Calculated properties

We ran PET-OMat-S (machine-learned potential) on the (111) surface of Co in Fm-3m (18.0 Å film) and found that its surface energy γ is 2.1 J/m². As measured, Co (Fm-3m) has a mean surface energy of 2.282 J/m² (high temperature, near melting point).

We ran PBEsol on AgCuAl4 in P3m1 and found that its polycrystalline shear modulus in the Voigt-Reuss-Hill approximation is 44.99 GPa, its Young's modulus (Voigt–Reuss–Hill average) is 117.2 GPa, its C11 is 152.7 GPa, its C12 is 76.96 GPa, its C13 is 66.67 GPa and its C33 is 164.0 GPa.

We ran SevenNet-0 (machine-learned potential) on the (10-10) Nb6FeAs2 surface in P-62m (18.3-Å-thick slab) and found that its surface energy γ is 1.5 J/m².

When Mo8AlCdGe2C4 in Imm2 is calculated with PET-MAD-S 1.6 (machine-learned potential), the average volume per atom is 14 A^3/atom.

When V_Ge (q = 0) (site 1 of 3) in γ-lead tetragermanate (vs. pure elements, 28 atoms/cell) is calculated with PBEsol, the formation energy E_f is 11.1 eV.

We ran HSE06 on Cu_Be in BaBePH in P3m1 (site fraction 1/9) and found that its theoretical largest Eg near the Fermi energy is 1.322 eV and its theoretical HOMO-LUMO gap is 0.000 eV.

When LaPtGa3 in Fmm2 is calculated with r²SCAN, the average volume per atom is 20 A^3/atom.

We ran HSE06 on K substituting for Li in Rb2LiCdF6 in Fm-3m (1 in 4) and found that its density of states within about 0.4 eV of the Fermi energy is 0.397 states/eV per atom.

When Pd5Ni in C2/m is calculated with AM05, the theoretical energy gap is 0.0 eV.

When the (110) surface of Nb5In in P4/mmm (4.8 Å film) is calculated with HSE06 (remark: doubtful: it includes the strain energy of another functional's geometry), the surface energy γ is 2.0 J/m².

We ran PBEsol+DMFT on RuPt2 in I4/mmm and found that its maximum long-time d-shell magnetic moment in the paramagnetic phase is 0.287 μ_B, its largest instantaneous d-shell magnetic moment is 1.617 μ_B and its quasiparticle mass enhancement 1/Z is 1.161.

We ran PET-OMat-S+D3(BJ) (machine-learned potential) on magnesium germanium nitride in P21/c and found that its polycrystalline shear modulus in the Voigt-Reuss-Hill approximation is 68.04 GPa, its Young's modulus (Voigt–Reuss–Hill average) is 175.0 GPa, its VRH Poisson's ratio is 0.286, its polycrystalline longitudinal elastic wave velocity vl is 7.373 km/s, its transverse wave speed cT in a polycrystalline solid is 4.037 km/s and its Debye temperature from elastic constants is 578.6 K.

We ran r²SCAN on the (100) caesium silver bismuth chloride surface in I4/m (15.1-Å-thick slab) and found that its theoretical energy gap is 2.1 eV. As measured, bulk Cs2AgBiCl6 (double perovskite, Fm-3m) has a band gap of 2.77 eV.

When MgZrPtPd in F-43m is calculated with PET-OMAD-S (machine-learned potential), the average volume per atom is 17 A^3/atom.

We ran HSE06 on V_Rh (q = 0) in Ti2Ni-type Hf2Rh (24-atom simulation cell) and found that its density of states within about 0.4 eV of the Fermi energy is 0.535 states/eV per atom.

We ran HSE06 on the (101) YSc4Pd5 surface in P4/mmm (13.0-Å-thick slab) and found that its work function is 3.6 eV.

We ran HSE06 on Pb substituting for Sn in Ba3Sn2O7 in I4/mmm (1 in 4) and found that its theoretical largest Eg near the Fermi energy is 2.819 eV and its theoretical HOMO-LUMO gap is 2.819 eV.

When the (001) surface of BaTiO3 in C2/c (5.9 Å film) is calculated with HSE06, the surface energy γ is 0.5 J/m².

We ran PBEsol on a (0001)-oriented film of AcAt3 (thickness of about 12 Å, with substitution of the outermost At by I) and found that its theoretical minimum vertical band gap is 2.368 eV.

When a freestanding sheet of Pt3TiTeSe7 in Cm (1-layer) is calculated with r2SCAN+D3(BJ) (remark: doubtful), the EA is 5.1 eV.

We ran r²SCAN on the (001) Ti3B3N surface in Cmcm (6.0-Å-thick slab) and found that its density of states within about 0.2 eV of the Fermi energy is 0.437 states/eV per atom.

When strontium nickelate in P63mc is calculated with HSE06, the E_form is -1.7 eV atom⁻¹.

We ran LDA on infinite-layer SrCuO2 in P4/mmm and found that its density of states within about 0.4 eV of the Fermi energy is 0.231 states/eV per atom.

We ran rev-vdW-DF2 on H_i (q = 0) in rutile ruthenia (24-atom simulation cell) and found that its density of states within about 0.4 eV of the Fermi energy is 0.625 states/eV per atom.